Crystal & Space group & Case & Theory & Remark & Result & experiment \\
\hline
AgHS(110) surface & Ama2, #40 & 10.8-Å-thick slab & r2SCAN & - & EA 3.64 eV & - \\
CdSe & P42/mnm & (001) surface, 6.5 Å film & HSEsol & - & EA 3.92 eV & CdSe (hexagonal, P63mc): electron affinity = 4.95 eV \\
wurtzite-derived Mg₂SbN₃(100) surface & - & 15.4-Å-thick slab & SevenNet-0 (machine-learned potential) & - & surface energy per unit area 1.17 J/m² & - \\
Ca₂Cu₃Zn(101̄0) surface & P6₃/mmc, #194 & 9.2-Å-thick slab & WC & doubtful: it includes the strain energy of another functional's geometry & surface energy per unit area 1.05 J/m² & - \\
Hf₂TiO₆(001) surface & P4₂/mnm, #136 & 9.4-Å-thick slab & HLE17 & - & EA 3.72 eV & - \\
ScTe4 & P4/mcc & - & PBEsol & - & bulk modulus B0 29 GPa & - \\
HgZn3Te4 & Pmm2 & Al substituting for Zn (site 1 of 2), 1 in 12 & WC & - & computed maximum bandgap in the neighbourhood of the Fermi energy 0.585 eV; computed energy gap between occupied and unoccupied states 0.000 eV & - \\
ZrTiSn₂Se₈ & P3m1, #156 & neutral Se monovacancy (site 8 of 8), pure-element reservoirs, 48-atom supercell & PET-OMat-S+D3(BJ) (machine-learned potential) & - & E_form 3.43 eV & - \\
NaBaIrH6 & F-43m & - & HSE06 & - & computed maximum bandgap in the neighbourhood of the Fermi energy 4.461 eV; computed energy gap between occupied and unoccupied states 4.461 eV & - \\
Sc₄NiCu₃(110) surface & P4/mmm, #123 & 11.2-Å-thick slab & HISS & - & computed band gap Eg 0.00 eV & - \\
Sr₂MgBi₂(110) surface & Cmc2₁, #36 & 4.7-Å-thick slab & HSE06 & - & computed band gap Eg 1.41 eV & - \\
CaNiSb₂(100) surface & P4/nmm, #129 & 10.8-Å-thick slab & r2SCAN+rVV10 & - & surface energy per unit area 0.93 J/m² & - \\
Li₂YO₆I & R3̄, #148 & - & HISS & - & computed band gap Eg 6.08 eV & - \\
Co₂AgCu(112̄0) surface & R3m, #160 & 5.2-Å-thick slab & HSE06 & - & computed band gap Eg 0.00 eV & - \\
Cd₄AsSe₂I & I4̄2m, #121 & neutral I monovacancy, pure-element reservoirs, 32-atom supercell & WC & doubtful: it includes the strain energy of another functional's geometry & E_form 2.91 eV & - \\
FeAl₅(001) surface & Pmma, #51 & 13.9-Å-thick slab & r2SCAN & - & density of states within about 0.2 eV of the Fermi energy 0.469 states/eV per atom & - \\
Cu2ZnSiO4 & C2/m & (010) surface, 5.6 Å film & HSE06 & - & computed band gap Eg 2.83 eV & - \\
HfCo₂P₂(112̄0) surface & P3̄m1, #164 & 12.7-Å-thick slab & HSE06 & - & work function φ 4.49 eV & - \\
Au₃Ag₂In & P6̄m2, #187 & neutral In monovacancy, cell size N_atoms = 24 & PBEsol & doubtful & density of states within about 0.4 eV of the Fermi energy 0.341 states/eV per atom & - \\
Y8As3PS4 & R-3m & neutral As-on-S antisite (site 2 of 2), 32-atom cell & PBEsol & - & density of states within about 0.4 eV of the Fermi energy 0.295 states/eV per atom & - \\
NdTeCl & - & (001) thin film, around 8 angstroms thick, outermost tellurium swapped out for sulfur & HSE06 & - & ionization potential (IP) 6.27 eV & - \\
TaVSi(100) surface & P4/nmm, #129 & 15.8-Å-thick slab & MS0 & - & density of states within about 0.2 eV of the Fermi energy 0.592 states/eV per atom & - \\
Zr5TaGe4 & P4/m & Sb substituting for Ge, 1 in 12 & r2SCAN+SOC & doubtful: it includes the strain energy of another functional's geometry & energy of substitution 0.65 eV & - \\
DyPd₂In(110) surface & Fm3̄m, #225 & 4.7-Å-thick slab & PBEsol+SOC & - & max. atomic spin moment ms 4.425 Bohr magnetons; max. abs. orbital moment on a single atom 2.924 Bohr magnetons & - \\